Calculated properties

| compound | space group | system | functional | remark | result |
|---|---|---|---|---|---|
| Ge(100)-p(2×2) + 1.6 I/nm², adsorbed on the bare buckled-dimer surface | - | reaction I(g) → I(surface), 1.28 nm² slab cell | RPBE//r²SCAN+rVV10 | r2SCAN+rVV10 missed its lab check on metals | avg. reaction energy, zero to current coverage -2.19 eV |
| non-crystalline In-Ga oxide of metal composition In:Ga = 1:1 | - | In atom (with a share of the trapped electrons; neighbours O at 2.07, 2.17, 2.48 and 2.62 Å; nearest metal In at 2.73 Å; 2.67 Å from the defect) at interstitial H (charge -1; as a hydroxyl; nearest metals Ga at 2.4 Å, Ga at 2.6 Å, Ga at 2.6 Å, In at 2.7 Å and In at 3.4 Å) | r²SCAN | such values missed their lab check, which had only other elements; a learned potential made the glass; metals trap two of the electrons, and in HSE06 such forms are almost never as stable as charge +1 | ¹¹⁵In C_Q -474 MHz; quadrupolar asymmetry parameter η_Q 0.68 |
| hydrogen-terminated silicon (111) with one hydrogen atom on each outermost silicon atom | - | surface Si atom (bonded to 3 Si, and to O of the adsorbate; level with the adsorbate-free surface's top heavy atom) beside reacted acetone (turned into C3H7O (with H from the slab, on Si)), areal coverage of 0.87 per square nanometer | r²SCAN on r²SCAN+rVV10 geometries | other products may be lower | net Bader charge of the silicon atom in the ground state 0.93 e; Bader charge on core-ionised Si, counting the hole's positive charge -0.29 e |
| non-crystalline In-Zn oxide of metal composition In:Zn = 1:3 | - | Zn atom (bonded to 5 O; 3.18 Å from the defect) at an O vacancy holding one H (charge -1; as H on metal; the missing O was bonded to 1 In and 3 Zn; nearest metals Zn at 1.9 Å, Zn at 2.0 Å, Zn at 2.1 Å, In at 2.2 Å and Zn at 3.1 Å) | LAK on r²SCAN geometries | such values missed their lab check; a learned potential made the glass; it may ionize in a larger cell; metals trap two of the electrons, and in HSE06 such forms are almost never as stable as charge +1 | QCC C_Q for Zn-67 21.0 MHz |
| reaction TaCp(CO)4(g) + 2 SiH3N(CH3)2(g) → TaSi2(s) + 2 CH3NCH2(g) + 5/2 C2H4(g) + 4 CO(g) + 3/2 H2(g) | - | - | RPBE//rev-vdW-DF2 | this method missed its lab check, putting depositions too far uphill | electronic energy of reaction 3.96 eV; Gibbs reaction energy at 200 °C, all gases at 1 bar each -1.14 eV; Gibbs reaction energy at 300 °C, all gases at 1 bar each -2.12 eV; Gibbs reaction energy at 400 °C, all gases at 1 bar each -3.10 eV |
| reaction Pt(acac)2(g) + 6 H2O(g) → Pt(s) + 10 CO(g) + 13 H2(g) | - | acac: acetylacetonate | CCSD(T) with measured sublimation enthalpies | - | heat of reaction at 298 K (ΔH) 9.65 eV |
| BeSe | F-43m, #216 | tensile axis ∥ [100], all other σ_ij = 0 | HSE06 on r²SCAN geometries | past the first instability in r2SCAN; on a coarse k-mesh that may miss the band edges | E_g at σ_max(r2SCAN) 0.00 eV |
| beta-Si3N4 | - | iron interstitial defect (Fe_i), charge state 0, 2 unpaired spins, defect concentration 1e20 cm⁻³, isotropic average | HSE06 (partly with r²SCAN force constants) + T-matrix and Boltzmann transport | the same calculation in r2SCAN missed its lab check; leaves out scattering by the defect's spin or reorientation; may not be converged in the phonon mesh; this method makes the pure crystal's conductivity far too high; a defect's relative effect may be much too large | κ_L reduction at 300 K 41 % |
| InGaZnO4 (amorphous, quench rate = 3 K/ps) | - | Zn atom (neighbours O at 1.90, 1.94 and 2.07 Å; H at 1.74 Å; nearest metal Ga at 3.18 Å; 1.74 Å from the defect) at an O vacancy holding one H (charge +1; as H on metal; the missing O was bonded to 1 In, 1 Ga and 1 Zn; nearest metals Zn at 1.8 Å, In at 2.0 Å, Ga at 2.5 Å, Ga at 3.3 Å and In at 3.7 Å) | r²SCAN | such values missed their lab check; a learned potential made the glass; the sign means little, as η is near 1 | QCC C_Q for Zn-67 -20.2 MHz; quadrupolar asymmetry parameter η_Q 0.87 |
| SnO2 (P42/mnm) heavily doped with I to 1.1×10²¹ cm⁻³ (2.08% substitution of O) | - | supercell with periodic neutral dopants, lattice constants from r2SCAN for the undoped host, m site, no spin-orbit | LAK on r²SCAN geometries | the same calculation in HSE06 missed its lab check; another form is close in energy, and other methods may prefer it | m*_opt (electrons) 0.410 m_e; unscreened plasma energy ħω_p 1.97 eV |
| PtSSe (Se-Pt-S from the bottom) on PtSe2 bilayer in AbC AbC stacking | - | stacking sequence read from the bottom up, capital letters denote anions, lattice-matched by strain | rev-vdW-DF2 | not checked against measurements; sensitive to the choice of valence shells | spacing of the atomic planes bounding the van der Waals gap 2.687 angstrom |
| the aqueous cleavage of the Si-Ge bond of Si(OH)3-Ge(SiH3)3 (a cluster model of SiGe) by F⁻ | - | 3 further explicit waters, etchant at 1 mol/L, associative path | PBE0-D3(BJ)/SMD//B3LYP-D4 | this method missed its lab check | Gibbs free energy change from the separated reactants to the product complex at 25 °C -41.7 kJ/mol |